Simulation summary

Ti2CN (Pmmn) | DFT-PBE | electronic DOS in a window of about ±0.2 eV centered on the Fermi energy 0.291 states/eV per atom
TaW4 (C2/m) | EAM (force field) | compression modulus 284 GPa
Al2GaNP2 (Imm2) | vdW-DF | reciprocal of the direction-averaged inverse hole effective mass 0.319 m_0 | GH 55.95 GPa | polycrystalline Young's modulus (Hill) 138.6 GPa
AlN6Sc5 (C2/m), +3% biaxial strain in the (001) plane | PET-OMat-S (machine-learned potential) | V/N 12 Å3/atom
GaPbTa6 (Pm-3), on the lattice of V6GaPb | WC | theoretical band-gap energy 0.0 eV
CMoSnTi (Pmm2) | DFT-PBEsol | V/N 17 Å3/atom
InSn (P63/mmc), -0.5% biaxial strain in the (11-20) plane | PBE+D3(BJ) | V/N 29 Å3/atom
wurtzite gallium(III) antimonide (P63mc), +1.2% biaxial strain in the (0001) plane | DFT-PBEsol | strain along the (0001) plane normal -0.485 %